DFT results

- PdPtAuB in R3m, no. 160: r²SCAN R(450 nm) 47 %, R(550 nm) 51 %, R(633 nm) 58 %, R(650 nm) 60 %
- Y₂Al₃Si in Pmm2, no. 25: r²SCAN R(450 nm) 49 %, R(550 nm) 54 %, R(633 nm) 59 %, R(650 nm) 59 %
- Sc₃Ir₄Sn in R3̄m, no. 166: r²SCAN R(450 nm) 39 %, R(550 nm) 47 %, R(633 nm) 49 %, R(650 nm) 51 %
- ordered CaGa₂.₅Al₁.₅ in P4̄m2, no. 115: r²SCAN R(450 nm) 65 %, R(550 nm) 62 %, R(633 nm) 61 %, R(650 nm) 60 %